crystal	system	functional	remark	Ti-Si bond length (min) [Å]	d_max(Ti–Si) [Å]	length of the Ti-N bond to the adsorbed species [Å]
clean C54-TiSi2(001)	surface Ti atom (bonded to 8 Si, and to N of the adsorbate; 0.2 Å above the adsorbate-free surface's top heavy atom; one of 3 alike) beside reacted Ta(NMe2)5 (split into C8H24N4Ta (on Si and Ti) and C2H6N (on Ti)), 0.64 nm⁻² coverage	r²SCAN+rVV10	the thin slab distorts; the surface is metastable, as it has a lower form; other products may be lower	2.63	2.87	1.99